* AuCu2Cl3 (Cmc21): PBEsol hole effective mass m$_h$* harmonically averaged over directions 1.770 mₑ